Computed values

Crystal; Space group; Method; Conduction-band effective mass [m₀]
PbHgSeTe; P6₃mc; r²SCAN+D3(BJ); 0.38